When GaN (wurtzite), Mg content 8.33% and Sn content 8.33% of cation sites (stress-free, one quasi-random Ga40Mg4Sn4N48 cell) is calculated with HSE06 hybrid DFT (remark: not checked against measurements), the k_t² is 2.6 %.
When wurtzite GaN doped with 8.33% Yb on the cation sites (stress-free, one quasi-random Ga44Yb4N48 cell) is calculated with DFT-LDA (remark: not checked against measurements), the unit-cell parameter a is 3.198 Å and the c is 5.169 Å.
We ran LAK on r2SCAN geometries on the R3m phase of InGaZnO4 with titanium impurities occupying 6.25% of the zinc lattice sites (7.7×10²⁰ per cm³) (crystal with Ga and Zn in separate layers, periodic array of neutral dopants, at the undoped r2SCAN lattice, no spin-orbit coupling) (remark: the same calculation in HSE06 missed its lab check) and found that its optical effective mass along the c axis (undoped host, rigid bands, same electron concentration) is 0.604 mₑ and its m_opt,⊥c (undoped host, RBA, matched electron concentration) is 0.456 mₑ.
When a freestanding (110)-oriented tetragonal HfO2 (P42/nmc) thin film with a thickness of 6 cation layers (indexed on a 3.6 × 3.6 × 5.2 Å cell, with 2 × (O replaced by NH) on each face per 26 Å² cell) is calculated with one-shot HSE06 on r2SCAN+rVV10 orbitals and geometries (remark: not checked against measurements; it may have no barrier to the lower form; sensitive to the arrangement of H; only metastable; the k-mesh can miss a band edge), the IP (average of both sides) is 5.16 eV, the average electron affinity (EA) of the top and bottom surfaces is 1.43 eV and the calculated bandgap energy (counting any surface states) is 3.73 eV.
We ran rev-vdW-DF2 on Mo(H2O)(NH2)/β-Mo2N(001) (mixed Mo/N termination) (remark: this method missed its lab check) and found that its energy of formation from Mo(s), NH3(g), H2O(g) and H2(g) is -0.52 eV.
When the reaction cyclo[C(CHC)CHCHCHCHCH]* + O* → cyclo[C(CC)CHCHCHCHCH]* + OH* on Ru(10-15) is calculated with harmonic transition-state theory on r2SCAN+rVV10//rev-vdW-DF2 (remark: the same calculation in rev-vdW-DF2 missed its lab check on barriers), the common logarithm of the rate constant of the forward reaction in s⁻¹ per site, at 200 °C and unit coverages is -4.3, the common logarithm of the rate constant of the forward reaction in s⁻¹ per site, at 300 °C and unit coverages is -1.2, the common logarithm of the rate constant of the forward reaction in s⁻¹ per site, at 400 °C and unit coverages is 1.0 and the log10 of the reverse rate constant in s⁻¹ at 300 °C, per site at unit coverages is 1.3.
When polar orthorhombic (Pca21) ZrO2 with Mn on 9.38% of the cation sites and compensating vacancies on 4.69% of the O sites (stress-free, one quasi-random Zr29Mn3O61 cell, single domain, axis 1 the long one and 3 along the polarization as counted from fluorite) is calculated with DFT (PBEsol) (remark: not checked against measurements; a more distorted form of the stress-free polar phase is lower), the elastic modulus C44 is 57 GPa, the elastic modulus C55 is 64 GPa and the elastic modulus C66 is 78 GPa.
When a Si atom (bonded to 3 C and Sb; one of 3 alike) of gaseous tris(trimethylsilyl)antimony (Sb(SiMe3)3) (isolated molecule) is calculated with r2SCAN ΔSCF on r2SCAN+rVV10 geometries (remark: its lab check passed, but lacked some of these elements), the binding energy E_b of the silicon 2p3/2 level with respect to the vacuum level on a scale anchored to one measured peak is 105.35 eV, the ΔE_B(Si 2p3/2) relative to Si bound to 4 H in SiH4(g) is -1.75 eV, the Si 2p3/2 initial-state shift vs. Si bound to 4 H in SiH4(g) is -0.35 eV and the screening term in ΔE_B(Si 2p3/2) relative to Si bound to 4 H in SiH4(g) is -1.40 eV.